crystal, case, theory, remark, result
the reaction chd* → cyclo[CH2CHCHCHCHCH]* + H* on Rh(111) precovered with 1.3 hfac per nm², "1.57 nm² cell, chd: 1,3-cyclohexadiene, hfac: hexafluoroacetylacetonate", harmonic transition-state theory on r2SCAN+rVV10//rev-vdW-DF2, "the same calculation in rev-vdW-DF2 missed its lab check on clean surfaces' barriers; any barrier to entering the layer is left out; the slab's lower magnetic state isn't used; may be too fast, as any rise to the separated fragments isn't counted", "common logarithm of the reaction probability per surface collision from the gas phase at 300 °C, layer blocking not included 0.0"
H-elimination step Mo((CH3)3CN)2(N(CH3)2)2* → Mo((CH3)3CN)2(CH3NCH2)(N(CH3)2)* + H* on an Mo(321) surface carrying 5.4 Al atoms nm⁻², 1.67 nm² cell, harmonic transition-state theory on RPBE//rev-vdW-DF2, "may be too fast, as any rise to the separated fragments isn't counted", log10 of the reactive uptake coefficient per gas-surface collision at T = 300 °C -24.0
reaction Ru(EtCp)(dmpd)* → Ru(CH3C(CH2)CHC(CH2)CH2)(EtCp)* + H* on Ru(10-15) precovered with 5.9 CO per nm², "1.69 nm² cell, dmpd: 2,4-dimethylpentadienyl", harmonic transition-state theory on rev-vdW-DF2, "this method missed its lab check on clean surfaces' barriers; any barrier to entering the layer is left out; may be too fast, as any rise to the separated fragments isn't counted", "common logarithm of the reaction probability per surface collision from the gas phase at 300 °C, layer blocking not included 0.0"
reaction Ni(acac)2* → Ni(acac)* + acac* on Ni/Si-terminated NiSi(111) precovered with 2.6 N(CH3)2 per nm², "1.54 nm² cell, acac: acetylacetonate", harmonic transition-state theory on optB88-vdW//rev-vdW-DF2, "the same calculation in rev-vdW-DF2 missed its lab check on clean surfaces' barriers; the layer rearranges into a higher form than its reference, and a lower one may exist; a lower path may have been missed; any barrier to entering the layer is left out; may be too fast, as any rise to the separated fragments isn't counted; DFT didn't follow the whole path", "common logarithm of the reaction probability per surface collision from the gas phase at 300 °C, layer blocking not included 0.0"
CH3CH2OH* dissociating to CH3CHOH* + H* on Ir(111) at 2.5 Me-amd/nm², "1.61 nm² cell, Me-amd: N,N'-dimethylacetamidinate", harmonic transition-state theory on rev-vdW-DF2, this method missed its lab check on clean surfaces' barriers; any barrier to entering the layer is left out, "common logarithm of the reaction probability per surface collision from the gas phase at 300 °C, layer blocking not included -3.5"
H loss from SiH2Cl2* to give SiHCl2* and H* on the Si-terminated (110) facet of Mo3Si already carrying 17.0 O adatoms per nm², 1.35 nm² cell, harmonic transition-state theory on rev-vdW-DF2, "this method missed its lab check on clean surfaces' barriers; the layer has a lower arrangement that the search missed; the barrier may be too high, as the path starts above the reactants' lowest state; the surface itself rearranges; counts from the reactant's rearranged layer; the top may be too high, as its layer is in a higher form than the reactant's; the search may have missed a lower arrangement of the layer; may include a further rebuilding of the surface", "common logarithm of the reaction probability per surface collision from the gas phase at 300 °C, layer blocking not included -55.7"